Calculated properties

Nb₄CN₃ [Cmmm], [001], [100] shear strain component = +1.5% / vdW-DF / density of electronic states g(E) within roughly 0.2 eV on either side of the Fermi level 0.432 states/eV per atom / strain energy 1.518 meV atom⁻¹ / σ_shear 2.843 GPa